Simulation summary

PBE predicts that trigonal MnPtTe$_{2}$ (P$\bar{3}$m1, no. 164) (+1.5% axial strain in the [11$\bar{2}$0] direction) has a mean atomic volume of 22 Å^3/atom.

PBEsol predicts that orthorhombic IrPtCuAl$_{3}$ (Pmmm, no. 47) has a mean atomic volume of 16 Å^3/atom.

rigid-ion Morse (force field) gives monoclinic TiGeO$_{4}$ (P2$_{1}$/c, no. 14) a mean atomic volume of 10 Å^3/atom.

GFN1-xTB (tight binding) predicts that tetragonal ordered Ge$_{0.5}$Si$_{2.5}$N$_{4}$ (I$\bar{4}$, no. 82) (-0.75% axial strain in the [110] direction) has a conduction-band effective mass of 0.93 m_0.

GW (G0W0@PBE) predicts that monoclinic ordered Hf$_{0.5}$Ti$_{0.5}$O$_{2}$ (Pc, no. 7) (fixed HfZrO$_{4}$ cell) has a theoretical VBM–CBM gap of 4.5 eV. Experiment gives Hf0.5Ti0.5O2 (orthorhombic, Pbcn) an optical gap of 3.42 eV (film, annealed, indirect allowed transition, XPS Hf:Ti 0.38:0.62, optical absorption).

PBEsol gives rhombohedral YAl$_{3}$O$_{6}$ (R3, no. 146) (remark: doubtful) a m$_{h}$* (harmonic average over directions) of 1.028 m_0.

PBEsol gives trigonal ordered Ga$_{0.75}$Al$_{0.25}$P$_{0.5}$As$_{0.5}$ (P3m1, no. 156) a lattice constant a of 3.918 angstrom, a c of 12.90 angstrom, a D$_{calc}$ of 4.337 g/cm³ and an average nearest-neighbor distance of 2.392 angstrom.

PET-MAD-S 1.6 (machine-learned potential) predicts that rhombohedral Sc$_{5}$Y$_{2}$N$_{7}$ (R$\bar{3}$m, no. 166) has a C$_{44}$ of 149.3 GPa, a ν$_{H}$ of 0.170, an aggregate compressional wave velocity V$_{P}$ of 8.732 km s⁻¹, a transverse acoustic velocity v$_{T}$ in polycrystalline form of 5.505 km s⁻¹ and a θ$_{D}$ from the mean sound velocity of 783.1 K.

PBEsol gives trigonal Al$_{6}$N$_{5}$P (P3m1, no. 156) (under biaxial strain of -1% in the (0001) plane) a strain perpendicular to the (0001) plane of 0.631 %.

PBEsol predicts that orthorhombic ordered Hf$_{0.25}$Ti$_{0.25}$Zr$_{0.5}$O$_{2}$ (C222, no. 21) has a lattice constant a of 5.558 angstrom, a b of 10.39 angstrom, a c of 5.565 angstrom, a D$_{calc}$ of 5.546 g/cm³ and an average nearest-neighbor distance of 2.004 angstrom.

PBEsol gives rhombohedral ordered In$_{0.5}$GaAl$_{0.5}$O$_{3}$ (R3, no. 146) (-1.5% axial strain in the [0001] direction) a mean transverse strain ε$_{trans}$ of 0.333 %.

r2SCAN predicts that trigonal PtPb$_{4}$C$_{4}$Sn (P3m1, no. 156) has a mean atomic volume of 20 Å^3/atom.